Calculated properties

compound  symmetry  case  functional  remark  result
ε-Ti2N  P42/mnm  -  DFT (r2SCAN)  -  density of electronic states g(E) within roughly 0.2 eV on either side of the Fermi level 0.453 states/eV per atom; ħω_p (directional average) 3.913 eV; ab-plane unscreened plasma frequency 3.086 eV; Drude plasma frequency for light polarized along c 5.184 eV; orientation-averaged ρλ product 13.05 10⁻¹⁶ Ω m²; product of resistivity and electron mean free path in the ab plane 21.13 10⁻¹⁶ Ω m²
LiPtAl2  Fm-3m  -  DFT (PBEsol)  without LO-TO splitting  top zone-centre optical mode 431 1/cm
cubic CuMoNbTi  F-43m  (001) plane strained biaxially by +1%, remaining dimensions unchanged  DFT (r2SCAN)  -  softest optical mode frequency at q = 0 (negative if unstable) 165.4 1/cm
orthorhombic GaCd2AgTe4  Pmn2_1  -  DFT (r2SCAN)  -  hole effective mass (harmonic mean over directions) 0.238 m0
trigonal Pt2ZrS2Te4  P3m1  1.5 GPa  M06-SX  -  density of electronic states g(E) within roughly 0.2 eV on either side of the Fermi level 0.159 states/eV per atom
Rb3Tl2InO6  C2/m  -  DFT (PBEsol)  -  volume per atom 16.2 Å³/atom
rhombohedral OsNaO3  R-3c  -  DFT (PBEsol)  -  volume per atom 10.8 Å³/atom
Al5P3Se3  Pmm2  -  DFT (r2SCAN)  without LO-TO splitting  top zone-centre optical mode 460 1/cm
tetragonal InSc2N3  I4/mmm  biaxial ε∥ = +0.75%, (001) plane  DFT (r2SCAN)  -  strain component in the direction normal to (001) -0.549 %
TiPd2  Immm  -  DFT (PBEsol)  -  volume per atom 14.8 Å³/atom
tetragonal GaAuTe2  I-42d  -  B3LYP  -  volume per atom 32.0 Å³/atom
tetragonal MoNb5  P4/mmm  -  PET-OMat-S (machine-learned potential)  -  compression modulus 181 GPa